monoclinic ordered Ta₀.₅Nb₀.₅VO₅ (space group No. 6)
functional: DFT-PBE
V/N: 16.1 Å^3/atom

InAl4GaN6 (space group Cm)
functional: PET-MAD-S 1.6 (machine-learned potential)
V/N: 11.3 Å^3/atom

orthorhombic Na₃PN₂O₆ (space group No. 44)
functional: PBE+D3(BJ)
V/N: 14.2 Å^3/atom

tetragonal intermetallic BaAl₄ (space group No. 139), substitutional Si on the Al site (Si_Al) (4-fold site), x_Si = 2.08%
functional: DFT-PBEsol
DOS near EF (about ±0.4 eV): 0.286 states/eV per atom

hexagonal MgBC (space group No. 187)
functional: DFT-PBEsol
cell length a: 2.846 angstrom
c-axis length: 3.703 angstrom
density: 3.012 g/cm3
average distance from each atom to its closest neighbor: 1.921 angstrom
shortest interatomic distance d_min: 1.643 angstrom

chalcopyrite AgGaS₂ (space group No. 122), neutral vacant Ag site (Va_Ag), vs. pure elements, 32 atoms/cell
functional: DFT (LDA)
remark: doubtful: it includes the strain energy of another functional's geometry
E_f: 1.27 eV

orthorhombic ordered NbAs₀.₅P₀.₅ (space group No. 44), (0 1 0)-oriented surface, d_slab = 8.5 Å
functional: DFT-r2SCAN
DOS near EF (about ±0.2 eV): 0.645 states/eV per atom

orthorhombic Ge₅Si (space group No. 44), (1 0 0)-oriented surface, film thickness: 6.0 Å, termination: H
functional: PET-OMAD-S (machine-learned potential)
E_surf with the bulk solid and H₂ molecules as reference states: 0.289 J/m²

monoclinic CoNiGeSi (space group No. 4), (0 0 1)-oriented surface, d_slab = 9.2 Å
functional: SevenNet-l3i5 (machine-learned potential)
surface energy σ: 0.78 J/m²

trigonal SnSi₂Ge₃ (space group No. 156)
functional: DFT-PBEsol
cell length a: 4.055 angstrom
c-axis length: 9.969 angstrom
density: 4.595 g/cm3
average distance from each atom to its closest neighbor: 2.437 angstrom
d_min (non-H atoms only): 2.391 angstrom

rocksalt CeS, (1 1 0)-oriented surface, d_slab = 22.1 Å
functional: DFT-r2SCAN
WF: 2.36 eV
measured: CeS (phase not stated): work function 3.66 eV (1500 K, thermionic emission)

hexagonal ordered RbMgBr₁.₅I₁.₅ (space group No. 187)
functional: RPBE
V/N: 42.4 Å^3/atom

SiGe5N8 (space group Cc), neutral N vacancy (site 2 of 8), 28-atom cell, from the pure elements
functional: PET-OMat-S+D3(BJ) (machine-learned potential)
E_f: 3.53 eV

tetragonal intermetallic FeNi₂ (space group No. 139)
functional: SevenNet-l3i5 (machine-learned potential)
Hill shear modulus: 61.90 GPa
Young's modulus E in the Hill approximation: 169.9 GPa
elastic modulus C11: 279.1 GPa
elastic modulus C12: 154.0 GPa
elastic modulus C13: 223.2 GPa
elastic modulus C33: 296.0 GPa

monoclinic intermetallic RuCo₅ (space group No. 10), (0 0 1)-oriented surface, d_slab = 12.4 Å
functional: DFT-PBE
magnetic moment: 1.51 μB/atom

Cs2PtC2 (space group P-3m1), (11-20) surface, 8.4 Å film
functional: HSE06@PBE
theoretical energy band gap: 1.47 eV